Simulation summary

Formula; Symmetry; System; Theory; Remark; Result
RuNiSi2; P21; [001] axis strained uniaxially by +0.8%; DFT-PBEsol; -; "E(ε) − E(0) 0.550 meV atom⁻¹; uniaxial stress σ (positive in tension) 1.942 GPa"
SrSn2As2; R-3m; +1.6% biaxial strain in the (0001) plane, other dimensions held; MACE-MPA-0 (machine-learned potential); -; "E(ε) − E(0) 4.207 meV atom⁻¹; average in-plane stress (tensile positive) 1.430 GPa"
CoPt3Cu3; Imm2; +1.5% biaxial strain in the (001) plane; EAM (force field); -; "E(ε) − E(0) 4.762 meV atom⁻¹; average in-plane stress (tensile positive) 3.931 GPa"
3C-SiC; F-43m; under biaxial strain of +2% in the (111) plane; CHGNet 0.3.0 (machine-learned potential); -; "E(ε) − E(0) 8.492 meV atom⁻¹; average in-plane stress (tensile positive) 6.490 GPa"
CuAl7; C2/m; under biaxial strain of -2.4% in the (001) plane; EAM (force field); -; "E(ε) − E(0) 14.97 meV atom⁻¹; average in-plane stress (tensile positive) -7.070 GPa"
PdTe2; P-3m1; under biaxial strain of -1% in the (0001) plane; PET-OMAD-S (machine-learned potential); -; "E(ε) − E(0) 1.736 meV atom⁻¹; average in-plane stress (tensile positive) -1.183 GPa"
YSc2N3; P-3m1; under biaxial strain of +1% in the (10-10) plane; CHGNet 0.3.0 (machine-learned potential); -; "E(ε) − E(0) 1.999 meV atom⁻¹; average in-plane stress (tensile positive) 2.530 GPa"
ordered Hf0.25Ti0.75O2; Cm; +3.6% (001) biaxial strain, out-of-plane dimension fixed; DFT-PBEsol; doubtful; E(ε) − E(0) 37.01 meV atom⁻¹
W4S5Te3; P3m1; +2% uniaxial strain along [1-100], other dimensions held; vdW-DF-cx; -; "E(ε) − E(0) 4.098 meV atom⁻¹; uniaxial stress σ (positive in tension) 3.608 GPa"
Cs6AuCuO2; P-6m2; under biaxial strain of +0.5% in the (0001) plane; DFT-PBEsol; -; E(ε) − E(0) 0.059 meV atom⁻¹
ZnV2O6; C2; under biaxial strain of +1.5% in the (001) plane; MACE-MPA-0 (machine-learned potential); -; "E(ε) − E(0) 1.978 meV atom⁻¹; average in-plane stress (tensile positive) 1.406 GPa"
Sb2S3; -; sheet, +0.5% biaxial strain in its plane; PBEsol+D3; -; "E(ε) − E(0) 0.423 meV atom⁻¹; average in-plane stress σ2D (+ tensile, − compressive) 0.500 N/m"